When a (110) slab of thortveitite-type indium pyrosilicate is calculated with r²SCAN, the ionization potential is 7.58 eV.
When a (201) slab of Bi2Ba4O9 (P21/c, No. 14) is calculated with r²SCAN, the ionization potential is 4.80 eV.
When the (20-1) surface of Mg2NbN3 (C2/c) is calculated with r²SCAN, the ionization potential is 5.03 eV.
When a (110) slab of chalcopyrite zinc tin nitride is calculated with r2SCAN+rVV10, the ionization potential is 5.56 eV.
We ran r²SCAN on a (001) slab of InNaS2 (P-4m2, No. 115) and found that its ionization potential is 4.37 eV.
When a (100) slab of CuSrLiGeSe4 (I-4, No. 82) is calculated with r2SCAN+rVV10, the ionization potential is 5.31 eV.
We ran r2SCAN+rVV10 on a (100) slab of Zn4P2S (P43212, No. 96) and found that its ionization potential is 4.69 eV.
We ran r²SCAN on a (11-20) slab of AlGaZnAs2Se (P3m1, No. 156) and found that its ionization potential is 5.52 eV.
When the (010) surface of CaB2O4 (P21/c) is calculated with r²SCAN, the ionization potential is 7.79 eV.
We ran r²SCAN on the (010) surface of CdZn2S3 (Cc) and found that its ionization potential is 6.22 eV.
We ran r²SCAN on a (100) slab of ReBaO3 (Pnnm, No. 58) and found that its ionization potential is 2.79 eV.
We ran r2SCAN+rVV10 on the (001) surface of CuNb2Br2F12 (P-1) and found that its ionization potential is 7.65 eV.
When a (11-1) slab of HgCuO2 (P21/c, No. 14) is calculated with r²SCAN, the ionization potential is 5.80 eV.
When a (001) slab of Mo2OBr2Cl4 (P-1, No. 2) is calculated with r2SCAN+rVV10, the ionization potential is 6.81 eV.
When a (10-14) slab of InCu2La3O9 (P-3c1, No. 165) is calculated with r2SCAN+U, the ionization potential is 5.87 eV.
When the (010) surface of K2Na2VMo3O12 (Cc) is calculated with r²SCAN, the ionization potential is 2.53 eV.